Simulation summary

Mg3AlSi8 in R-3m, no. 166 | GGA-PBEsol | highest Γ-point phonon frequency of the simulation cell: 442.1 cm-1